Computed values

Task: estimate the HSE06 hybrid DFT result for cubic Laves phase ZrMo2 (remark: not checked against measurements).
Answer: spin-summed Fermi surface area 23.7 Å⁻², mean Fermi velocity vF 7.39 ×10⁵ m/s and electronic density of states at the Fermi energy, N(EF) 0.407 states/(eV atom)

Q: What does DFT (PBEsol) give for Cd3In (Pm-3m) (remark: not checked against measurements; the lattice has imaginary phonons at 295 K in one or more functionals)?
A: The spin-summed Fermi surface area is 36.6 Å⁻², the mean Fermi velocity vF is 15.4 ×10⁵ m/s and the electronic density of states at the Fermi energy, N(EF) is 0.333 states/(eV atom).

Q: What does HSE06 hybrid DFT give for C14 Cu2Cd (remark: not checked against measurements)?
A: The spin-summed Fermi surface area is 32.8 Å⁻², the mean Fermi velocity vF is 11.7 ×10⁵ m/s and the electronic density of states at the Fermi energy, N(EF) is 0.281 states/(eV atom).

Task: estimate the RPBE result for PtAg3 (Pm-3m) (remark: not checked against measurements).
Answer: spin-summed Fermi surface area 27.4 Å⁻², mean Fermi velocity vF 9.98 ×10⁵ m/s and electronic density of states at the Fermi energy, N(EF) 0.336 states/(eV atom)

Task: estimate the HSE06 hybrid DFT result for Mo2N (I41/amd) (remark: not checked against measurements; the lattice has imaginary phonons at 295 K in one or more functionals).
Answer: spin-summed Fermi surface area 36.1 Å⁻², mean Fermi velocity vF 5.55 ×10⁵ m/s and electronic density of states at the Fermi energy, N(EF) 0.531 states/(eV atom)

Q: What does DFT (PBEsol) give for OsAl (Pm-3m) (remark: not checked against measurements)?
A: The spin-summed Fermi surface area is 55.5 Å⁻², the mean Fermi velocity vF is 8.28 ×10⁵ m/s and the electronic density of states at the Fermi energy, N(EF) is 0.640 states/(eV atom).

Q: What does TASK give for CaNi2Si2 (I4/mmm) (remark: not checked against measurements)?
A: The spin-summed Fermi surface area is 32.2 Å⁻², the mean Fermi velocity vF is 6.23 ×10⁵ m/s and the electronic density of states at the Fermi energy, N(EF) is 0.506 states/(eV atom).

Task: estimate the RPBE result for Ta2Be (I4/mcm) (remark: not checked against measurements).
Answer: spin-summed Fermi surface area 25.8 Å⁻², mean Fermi velocity vF 4.12 ×10⁵ m/s and electronic density of states at the Fermi energy, N(EF) 0.652 states/(eV atom)

Task: estimate the RPBE result for MoPt (Pmma) (remark: not checked against measurements).
Answer: spin-summed Fermi surface area 32.1 Å⁻², mean Fermi velocity vF 4.72 ×10⁵ m/s and electronic density of states at the Fermi energy, N(EF) 0.881 states/(eV atom)

Task: estimate the DFT (PBEsol) result for MgAl2 (I41/amd) (remark: not checked against measurements).
Answer: spin-summed Fermi surface area 41.2 Å⁻², mean Fermi velocity vF 12.0 ×10⁵ m/s and electronic density of states at the Fermi energy, N(EF) 0.409 states/(eV atom)

Q: What does HSE06 hybrid DFT give for MgAlSi (Pnma) (remark: not checked against measurements)?
A: The spin-summed Fermi surface area is 20.6 Å⁻², the mean Fermi velocity vF is 10.7 ×10⁵ m/s and the electronic density of states at the Fermi energy, N(EF) is 0.228 states/(eV atom).

Q: What does r2SCAN meta-GGA give for CaPd2P2 (I4/mmm) (remark: not checked against measurements)?
A: The spin-summed Fermi surface area is 23.1 Å⁻², the mean Fermi velocity vF is 7.00 ×10⁵ m/s and the electronic density of states at the Fermi energy, N(EF) is 0.347 states/(eV atom).

Task: estimate the r2SCAN+SOC result for Ni2Ga3 (P-3m1) (remark: not checked against measurements).
Answer: spin-summed Fermi surface area 23.0 Å⁻², mean Fermi velocity vF 8.30 ×10⁵ m/s and electronic density of states at the Fermi energy, N(EF) 0.266 states/(eV atom)

Task: estimate the HSE06 hybrid DFT result for L12 NbZn3 (remark: not checked against measurements).
Answer: spin-summed Fermi surface area 20.5 Å⁻², mean Fermi velocity vF 7.42 ×10⁵ m/s and electronic density of states at the Fermi energy, N(EF) 0.278 states/(eV atom)

Task: estimate the r2SCAN+SOC result for breithauptite (NiSb) (P63/mmc) (remark: not checked against measurements).
Answer: spin-summed Fermi surface area 29.9 Å⁻², mean Fermi velocity vF 8.30 ×10⁵ m/s and electronic density of states at the Fermi energy, N(EF) 0.417 states/(eV atom)

Task: estimate the LAK result for alpha-Pt2Si (remark: not checked against measurements).
Answer: spin-summed Fermi surface area 28.1 Å⁻², mean Fermi velocity vF 12.4 ×10⁵ m/s and electronic density of states at the Fermi energy, N(EF) 0.230 states/(eV atom)